Simulation summary

Formula	Symmetry	Method	V/N [Å³/atom]
SrCu2O2	I41/amd	SevenNet-l3i5 (machine-learned potential)	15.0